Calculated properties

(101) surface of α-cristobalite SiO$_{2}$ with a single-silanol density of 4.9 nm⁻², Si atom (in C2H6ClSi; bonded to 2 C and Cl, and to O of the surface) of the adsorbed product of the step O-H* + SiMe3Cl → O-SiMe2Cl* + CH4, surface coverage 0.61 nm⁻² by HSE06 ΔSCF on r2SCAN+rVV10 geometries (remark: not checked against measurements; the product may have lower forms) → core-level Si 2p3/2 binding-energy shift (relative to Si bonded to 3 C and Cl in gaseous SiMe3Cl) 0.93 eV
pristine Ru(0001), Si atom (in C6H18N3Si; bonded to 3 N, and to Ru of the surface) of reacted SiH(NMe2)3 (split into C6H18N3Si (on Ru) and H (on Ru)), surface coverage 0.99 nm⁻² by PBEsol ΔSCF on r2SCAN+rVV10 geometries (remark: not checked against measurements; other products may be lower) → core-level Si 2p3/2 binding-energy shift (relative to Si bonded to H and 3 N in gaseous SiH(NMe2)3, after adding the adsorbate-free surface's work function) -0.24 eV
amorphous Al$_{2}$O$_{3}$ bearing 7.2 OH groups per square nanometer, Si atom (bonded to 2 F, and to O of the surface) of intact adsorbed SiF2, surface coverage 0.90 nm⁻² by PBEsol ΔSCF on r2SCAN+rVV10 geometries (remark: not checked against measurements; one small patch, and a learned potential made the glass; the surface is metastable, as it has a lower form; a bond of the surface opens) → core-level Si 2p3/2 binding-energy shift (relative to Si bonded to 2 F in gaseous SiF2) -3.11 eV